Ga-Gd co-doped wurtzite AlN with 16.7% Ga and 16.7% Gd on the cation sites, no applied stress, one SQS realization with cell contents Al₃₂Ga₈Gd₈N₄₈
functional: r²SCAN+rVV10
Bader charge of Al (average): 2.49 e
Bader charge of Ga (average): 1.62 e
Bader charge of Gd (average): 1.87 e
Bader charge of N (average): -2.24 e

Nd-substituted wurtzite AlN (4.17% cation-site substitution), no applied stress, one SQS realization with cell contents Al₄₆Nd₂N₄₈
functional: r²SCAN+rVV10
Bader charge of Al (average): 2.50 e
Bader charge of Nd (average): 1.85 e
Bader charge of N (average): -2.47 e

HfO₂ with the monoclinic P21/c structure, Al acceptors on 12.5% of the cation sublattice, O-site vacancies (3.12%) providing charge compensation, Hf₂₈Al₄O₆₂ SQS supercell, one configuration, matched to the polar phase's (111) plane at +2% biaxial strain, own lowest-energy orientation
functional: r²SCAN+rVV10
remark: the monoclinic phase is strongly distorted
Bader charge of Al (average): 2.58 e
Bader charge of Hf (average): 2.73 e
Bader charge of O (average): -1.40 e

Pca2₁ HfO₂ with Al on 6.25% and V on 6.25% of the cation sites, no applied stress, one SQS realization with cell contents Hf₂₈Al₂V₂O₆₄
functional: r²SCAN+rVV10
Bader charge of Al (average): 2.60 e
Bader charge of Hf (average): 2.73 e
Bader charge of V (average): 2.37 e
Bader charge of O (average): -1.35 e

rock salt Al0.67Sc0.33N with Y on 12.5% of the cation sites, stress-free, one quasi-random Al26Sc16Y6N48 cell
functional: r²SCAN+rVV10
Bader charge of Al (average): 2.50 e
Bader charge of Sc (average): 1.89 e
Bader charge of Y (average): 1.96 e
Bader charge of N (average): -2.23 e

layered hexagonal AlN alloyed with La (8.33% of the cation sublattice), flat layers imposed, in-plane cell vectors of the wurtzite phase's (0001) plane scaled by -3% biaxial strain, one special quasi-random Al₄₄La₄N₄₈ cell
functional: r²SCAN+rVV10
Bader charge of Al (average): 2.49 e
Bader charge of La (average): 1.79 e
Bader charge of N (average): -2.44 e

layered hexagonal (held flat) AlN with Zn on 33.3% of the cation sites and Ta on 16.7% of the cation sites, stress-free, one quasi-random Al24Zn16Ta8N48 cell
functional: r²SCAN+rVV10
Bader charge of Al (average): 2.52 e
Bader charge of Ta (average): 2.56 e
Bader charge of Zn (average): 1.14 e
Bader charge of N (average): -2.06 e

zinc blende Al0.75Sc0.25N with Be on 18.8% of the cation sites and compensating vacancies on 6.25% of the N sites, stress-free, one quasi-random Al27Sc12Be9N45 cell
functional: r²SCAN+rVV10
Bader charge of Al (average): 2.48 e
Bader charge of Sc (average): 1.84 e
Bader charge of Be (average): 1.71 e
Bader charge of N (average): -2.32 e

AlN:Mg,Ta (16.7 and 8.33 cat%, respectively), layered hexagonal structure with the layers fixed flat, in-plane cell vectors of the wurtzite phase's (0001) plane scaled by -1% biaxial strain, one special quasi-random Al₃₆Mg₈Ta₄N₄₈ cell
functional: r²SCAN+rVV10
Bader charge of Al (average): 2.52 e
Bader charge of Mg (average): 1.70 e
Bader charge of Ta (average): 2.52 e
Bader charge of N (average): -2.38 e

zinc blende Al0.75Sc0.25N with Lu on 12.5% of the cation sites, stress-free, one quasi-random Al30Sc12Lu6N48 cell
functional: r²SCAN+rVV10
Bader charge of Al (average): 2.48 e
Bader charge of Sc (average): 1.86 e
Bader charge of Lu (average): 1.90 e
Bader charge of N (average): -2.25 e

zinc-blende-type AlN alloyed with Zn and Ta at cation fractions of 16.7% and 8.33%, respectively, no applied stress, one SQS realization with cell contents Al₃₆Zn₈Ta₄N₄₈
functional: r²SCAN+rVV10
Bader charge of Al (average): 2.49 e
Bader charge of Ta (average): 2.48 e
Bader charge of Zn (average): 1.07 e
Bader charge of N (average): -2.25 e

antipolar orthorhombic (Pbca) Hf0.5Zr0.5O2 with Al on 12.5% of the cation sites, Ce on 6.25% of the cation sites and compensating vacancies on 3.12% of the O sites, stress-free, one quasi-random Hf13Zr13Al4Ce2O62 cell
functional: r²SCAN+rVV10
Bader charge of Al (average): 2.59 e
Bader charge of Hf (average): 2.72 e
Bader charge of Zr (average): 2.69 e
Bader charge of Ce (average): 2.39 e
Bader charge of O (average): -1.38 e

wurtzite Al0.83Sc0.17N with O on 6.25% of the anion sites and compensating vacancies on 2.08% of the cation sites, stress-free, one quasi-random Al39Sc8N45O3 cell
functional: r²SCAN+rVV10
Bader charge of Al (average): 2.50 e
Bader charge of Sc (average): 1.90 e
Bader charge of N (average): -2.39 e
Bader charge of O (average): -1.68 e

Hf₀.₅Zr₀.₅O₂:Al (Pca2₁, 6.25% cation-site substitution, 1.56% of O sites vacant for charge balance), no applied stress, one SQS realization with cell contents Hf₁₅Zr₁₅Al₂O₆₃
functional: r²SCAN+rVV10
Bader charge of Al (average): 2.59 e
Bader charge of Hf (average): 2.73 e
Bader charge of Zr (average): 2.69 e
Bader charge of O (average): -1.37 e

Ca-Hf co-doped wurtzite Al₀.₇₅Sc₀.₂₅N with 8.33% Ca and 8.33% Hf on the cation sites, no applied stress, one SQS realization with cell contents Al₂₈Sc₁₂Hf₄Ca₄N₄₈
functional: r²SCAN+rVV10
Bader charge of Al (average): 2.49 e
Bader charge of Hf (average): 2.32 e
Bader charge of Sc (average): 1.89 e
Bader charge of Ca (average): 1.43 e
Bader charge of N (average): -2.24 e

Y-substituted wurtzite AlN (50% cation-site substitution), no applied stress, one SQS realization with cell contents Al₂₄Y₂₄N₄₈
functional: r²SCAN+rVV10
Bader charge of Al (average): 2.47 e
Bader charge of Y (average): 1.96 e
Bader charge of N (average): -2.22 e

ZrO₂ + 6.25 at.% Al (cation basis), orthorhombic Pbca, antipolar, with 1.56% of O sites empty to balance the dopant charge, Zr₃₀Al₂O₆₃ SQS supercell, one configuration, matched to the polar phase's (111) plane at -2% biaxial strain, own lowest-energy orientation
functional: r²SCAN+rVV10
Bader charge of Al (average): 2.59 e
Bader charge of Zr (average): 2.68 e
Bader charge of O (average): -1.36 e

La-substituted wurtzite Al₀.₆₇Sc₀.₃₃N (8.33% cation-site substitution), (0001) film, +3% epitaxial strain, one Al₂₈Sc₁₆La₄N₄₈ SQS supercell
functional: r²SCAN+rVV10
Bader charge of Al (average): 2.48 e
Bader charge of Sc (average): 1.89 e
Bader charge of La (average): 1.80 e
Bader charge of N (average): -2.23 e

layered hexagonal Al₀.₈₃Sc₀.₁₇N alloyed with Y (16.7% of the cation sublattice), flat layers imposed, no applied stress, one SQS realization with cell contents Al₃₂Sc₈Y₈N₄₈
functional: r²SCAN+rVV10
Bader charge of Al (average): 2.50 e
Bader charge of Y (average): 1.96 e
Bader charge of Sc (average): 1.89 e
Bader charge of N (average): -2.31 e

In-substituted wurtzite AlN (33.3% cation-site substitution), (0001) film, -1% epitaxial strain, one Al₃₂In₁₆N₄₈ SQS supercell
functional: r²SCAN+rVV10
Bader charge of Al (average): 2.49 e
Bader charge of In (average): 1.55 e
Bader charge of N (average): -2.18 e

Al₀.₆₇Sc₀.₃₃N in the flat-layer P6_3/mmc-type hexagonal structure (planarity imposed), cation sites 18.8% occupied by Ti and 6.25% vacant for charge neutrality, no applied stress, one SQS realization with cell contents Al₂₀Sc₁₆Ti₉N₄₈
functional: r²SCAN+rVV10
Bader charge of Al (average): 2.51 e
Bader charge of Sc (average): 1.88 e
Bader charge of Ti (average): 2.05 e
Bader charge of N (average): -2.06 e

m-ZrO₂ (space group P21/c) with substitutional Al at 12.5% and Ge at 6.25% of cation sites plus charge-compensating vacancies at 3.12% of O sites, no applied stress, one SQS realization with cell contents Zr₂₆Al₄Ge₂O₆₂
functional: r²SCAN+rVV10
Bader charge of Al (average): 2.59 e
Bader charge of Zr (average): 2.68 e
Bader charge of Ge (average): 2.50 e
Bader charge of O (average): -1.37 e

Fe-substituted wurtzite AlN (4.17% cation-site substitution), no applied stress, one SQS realization with cell contents Al₄₆Fe₂N₄₈
functional: r²SCAN+rVV10
Bader charge of Al (average): 2.50 e
Bader charge of Fe (average): 1.53 e
Bader charge of N (average): -2.46 e

Ca-Zr co-doped wurtzite AlN with 8.33% Ca and 8.33% Zr on the cation sites, (0001) film, -1% epitaxial strain, one Al₄₀Ca₄Zr₄N₄₈ SQS supercell
functional: r²SCAN+rVV10
Bader charge of Al (average): 2.49 e
Bader charge of Ca (average): 1.43 e
Bader charge of Zr (average): 2.29 e
Bader charge of N (average): -2.39 e

La-substituted Al₀.₇₅Sc₀.₂₅N in the rocksalt structure (La cation-site fraction 4.17%), no applied stress, one SQS realization with cell contents Al₃₄Sc₁₂La₂N₄₈
functional: r²SCAN+rVV10
Bader charge of Al (average): 2.52 e
Bader charge of Sc (average): 1.89 e
Bader charge of La (average): 1.75 e
Bader charge of N (average): -2.33 e

B-substituted Al₀.₆₇Sc₀.₃₃N in the rocksalt structure (B cation-site fraction 16.7%), no applied stress, one SQS realization with cell contents Al₂₄Sc₁₆B₈N₄₈
functional: r²SCAN+rVV10
Bader charge of Al (average): 2.52 e
Bader charge of Sc (average): 1.90 e
Bader charge of B (average): 2.25 e
Bader charge of N (average): -2.27 e

AlN in the NaCl (B1) structure containing 25% calcium and 25% zirconium on the metal sites, no applied stress, one SQS realization with cell contents Al₂₄Ca₁₂Zr₁₂N₄₈
functional: r²SCAN+rVV10
Bader charge of Al (average): 2.49 e
Bader charge of Zr (average): 2.34 e
Bader charge of Ca (average): 1.42 e
Bader charge of N (average): -2.18 e

AlN in the NaCl (B1) structure containing 4.17% zinc and 4.17% hafnium on the metal sites, no applied stress, one SQS realization with cell contents Al₄₄Zn₂Hf₂N₄₈
functional: r²SCAN+rVV10
Bader charge of Al (average): 2.54 e
Bader charge of Hf (average): 2.42 e
Bader charge of Zn (average): 1.21 e
Bader charge of N (average): -2.48 e

AlN in the NaCl (B1) structure containing 25% calcium and 12.5% tantalum on the metal sites, no applied stress, one SQS realization with cell contents Al₃₀Ca₁₂Ta₆N₄₈
functional: r²SCAN+rVV10
Bader charge of Al (average): 2.49 e
Bader charge of Ta (average): 2.58 e
Bader charge of Ca (average): 1.42 e
Bader charge of N (average): -2.24 e

tetragonal HfO₂ (P42/nmc) whose cation sites are 12.5% Al and 6.25% Si and whose O sites are 3.12% vacant for charge compensation, no applied stress, one SQS realization with cell contents Hf₂₆Al₄Si₂O₆₂
functional: r²SCAN+rVV10
remark: the tetragonal cell is distorted, and is tetragonal only on average
Bader charge of Al (average): 2.59 e
Bader charge of Hf (average): 2.73 e
Bader charge of Si (average): 3.31 e
Bader charge of O (average): -1.42 e

wurtzite AlN with Y on 16.7% of the cation sites, (0001) film at -2% biaxial strain, one quasi-random Al40Y8N48 cell
functional: r²SCAN+rVV10
Bader charge of Al (average): 2.49 e
Bader charge of Y (average): 1.96 e
Bader charge of N (average): -2.40 e

layered hexagonal Al₀.₆₇Sc₀.₃₃N alloyed with In (12.5% of the cation sublattice), flat layers imposed, no applied stress, one SQS realization with cell contents Al₂₆Sc₁₆In₆N₄₈
functional: r²SCAN+rVV10
Bader charge of Al (average): 2.51 e
Bader charge of Sc (average): 1.89 e
Bader charge of In (average): 1.60 e
Bader charge of N (average): -2.19 e